Compound, Symmetry, System, Functional, Remark, Result
rocksalt germanium carbide (001), -, d_slab = 6.5 Å, r2SCAN, -, average nearest-neighbor distance 2.141 angstrom; distance between the top and bottom atomic planes of the slab 4.284 angstrom; closest atom–atom distance 2.140 angstrom
rhombohedral GaAlNAs (11-20), No. 160, d_slab = 5.3 Å, PBE, -, average nearest-neighbor distance 2.040 angstrom; distance between the top and bottom atomic planes of the slab 4.596 angstrom; closest atom–atom distance 1.845 angstrom
orthorhombic titanium orthosilicate (010), No. 65, d_slab = 6.3 Å, r2SCAN, -, average nearest-neighbor distance 1.778 angstrom; distance between the top and bottom atomic planes of the slab 5.686 angstrom; closest atom–atom distance 1.680 angstrom
AgCuAl, R3m, "(11-20) surface, 5.7 Å film", PBE, -, average nearest-neighbor distance 2.519 angstrom; distance between the top and bottom atomic planes of the slab 4.332 angstrom; closest atom–atom distance 2.439 angstrom
RbC2N3, Pbcm, "(100) surface, 8.6 Å film", PBEsol, -, average nearest-neighbor distance 1.486 angstrom; distance between the top and bottom atomic planes of the slab 7.053 angstrom; closest atom–atom distance 1.177 angstrom
reidite (ZrSiO4), I41/a, "(001) surface, 5.3 Å film", PBE, -, average nearest-neighbor distance 1.742 angstrom; distance between the top and bottom atomic planes of the slab 4.328 angstrom; closest atom–atom distance 1.670 angstrom
monoclinic ordered Mg0.5Zn0.5O (010), No. 8, d_slab = 4.9 Å, LDA, -, average nearest-neighbor distance 1.883 angstrom; distance between the top and bottom atomic planes of the slab 3.228 angstrom; closest atom–atom distance 1.835 angstrom
TiCoNiSi6, I4mm, "(100) surface, 7.2 Å film", LDA, -, average nearest-neighbor distance 2.311 angstrom; distance between the top and bottom atomic planes of the slab 5.658 angstrom; closest atom–atom distance 2.201 angstrom
rhombohedral AlBN2 (11-20), No. 160, d_slab = 7.2 Å, PBE, -, average nearest-neighbor distance 1.599 angstrom; distance between the top and bottom atomic planes of the slab 5.997 angstrom; closest atom–atom distance 1.459 angstrom
α-gallium(III) oxide (10-11), -, d_slab = 4.2 Å, PBE, -, average nearest-neighbor distance 1.820 angstrom; distance between the top and bottom atomic planes of the slab 4.131 angstrom; closest atom–atom distance 1.772 angstrom
orthorhombic ZrTa4C5 (010), No. 71, d_slab = 4.5 Å, PBE, -, average nearest-neighbor distance 2.170 angstrom; distance between the top and bottom atomic planes of the slab 2.559 angstrom; closest atom–atom distance 2.138 angstrom
ordered Mg0.75Cd0.25, -, "(10-11)-cut slab, thickness ~7 Å, Ag replacing the outermost Cd atoms", PBEsol, -, average nearest-neighbor distance 2.856 angstrom; vertical distance between the top and bottom atoms 6.717 angstrom; nearest-neighbour distance from a substitution site to the rest of the slab 2.765 angstrom
Li2AuGa, F-43m, "(110) surface, 6.5 Å film", r2SCAN, -, average nearest-neighbor distance 2.574 angstrom; distance between the top and bottom atomic planes of the slab 4.673 angstrom; closest atom–atom distance 2.488 angstrom
stishovite (SiO2), P42/mnm, "(110) surface, 6.0 Å film", PBE, -, average nearest-neighbor distance 1.709 angstrom; distance between the top and bottom atomic planes of the slab 5.537 angstrom; closest atom–atom distance 1.668 angstrom
monoclinic BiSb3Se4Te2, No. 6, "free-standing 2D crystal, 2-layer", PBE+D3(BJ), -, average nearest-neighbor distance 2.853 angstrom; vertical distance between the top and bottom atoms 16.84 angstrom; mean interlayer d-spacing 9.629 angstrom
wurtzite CdS, P63mc, "(11-20) surface, 6.3 Å film", PBE, -, average nearest-neighbor distance 2.501 angstrom; distance between the top and bottom atomic planes of the slab 4.430 angstrom; closest atom–atom distance 2.468 angstrom
AgInSTe, R3m, "(11-20) surface, 5.9 Å film", PBEsol, -, average nearest-neighbor distance 2.616 angstrom; distance between the top and bottom atomic planes of the slab 3.938 angstrom; closest atom–atom distance 2.519 angstrom
monoclinic SiCO4 (010), No. 9, d_slab = 3.9 Å, PBE, -, average nearest-neighbor distance 1.431 angstrom; distance between the top and bottom atomic planes of the slab 2.111 angstrom; closest atom–atom distance 1.356 angstrom
rock-salt HfN, Fm-3m, "(001) surface, 6.8 Å film", PBE, -, average nearest-neighbor distance 2.210 angstrom; distance between the top and bottom atomic planes of the slab 4.740 angstrom; closest atom–atom distance 2.138 angstrom
beta-FeB, Pnma, "(010) surface, 8.8 Å film", PBEsol, -, average nearest-neighbor distance 1.928 angstrom; distance between the top and bottom atomic planes of the slab 7.301 angstrom; closest atom–atom distance 1.766 angstrom
WPt3, I4/mmm, "(100) surface, 3.9 Å film", PBE, -, average nearest-neighbor distance 2.605 angstrom; distance between the top and bottom atomic planes of the slab 3.045 angstrom; closest atom–atom distance 2.576 angstrom
NiCu2, C2/m, "(100) surface, 7.6 Å film", PBE, -, average nearest-neighbor distance 2.451 angstrom; distance between the top and bottom atomic planes of the slab 6.244 angstrom; closest atom–atom distance 2.395 angstrom
monoclinic ordered Sc0.75In0.25N (010), No. 12, d_slab = 4.9 Å, PBE, -, average nearest-neighbor distance 2.188 angstrom; distance between the top and bottom atomic planes of the slab 3.394 angstrom; closest atom–atom distance 2.091 angstrom
TiB, Pnma, "(001) surface, 9.1 Å film", PBEsol, -, average nearest-neighbor distance 2.014 angstrom; distance between the top and bottom atomic planes of the slab 7.963 angstrom; closest atom–atom distance 1.741 angstrom
trigonal PbCdSnTe3 (11-20), No. 156, d_slab = 6.6 Å, r2SCAN, doubtful: the cell's symmetry or starting geometry may have kept it from a lower structure, average nearest-neighbor distance 2.879 angstrom; distance between the top and bottom atomic planes of the slab 4.850 angstrom; closest atom–atom distance 2.721 angstrom
rhombohedral InGaNAs (11-20), No. 160, d_slab = 5.4 Å, LDA, -, average nearest-neighbor distance 2.129 angstrom; distance between the top and bottom atomic planes of the slab 4.695 angstrom; closest atom–atom distance 1.879 angstrom
tetragonal magnesium acetylide (001), No. 139, d_slab = 11.2 Å, r2SCAN, -, average nearest-neighbor distance 1.566 angstrom; distance between the top and bottom atomic planes of the slab 9.713 angstrom; closest atom–atom distance 1.252 angstrom
HfNb3S8, -, sheet, PBE, -, average nearest-neighbor distance 2.493 angstrom; vertical distance between the top and bottom atoms 3.172 angstrom; unit-cell edge length a 6.778 angstrom; mean Hf–neighbor distance (6 nearest neighbors) 2.548 angstrom; mean Nb–neighbor distance (6 nearest neighbors) 2.494 angstrom
rocksalt lanthanum monoselenide (001), No. 225, d_slab = 12.2 Å, PBE, -, average nearest-neighbor distance 3.009 angstrom; distance between the top and bottom atomic planes of the slab 9.524 angstrom; closest atom–atom distance 2.952 angstrom
wurtzite mercuric selenide (11-20), -, d_slab = 4.3 Å, PBEsol, -, average nearest-neighbor distance 2.554 angstrom; distance between the top and bottom atomic planes of the slab 2.603 angstrom; closest atom–atom distance 2.554 angstrom
orthorhombic WRuO4 (010), No. 65, d_slab = 13.7 Å, PBEsol, -, average nearest-neighbor distance 1.947 angstrom; distance between the top and bottom atomic planes of the slab 13.02 angstrom; closest atom–atom distance 1.926 angstrom
GaAl3As4, Cm, "(010) surface, 6.0 Å film", LDA, -, average nearest-neighbor distance 2.418 angstrom; distance between the top and bottom atomic planes of the slab 4.412 angstrom; closest atom–atom distance 2.386 angstrom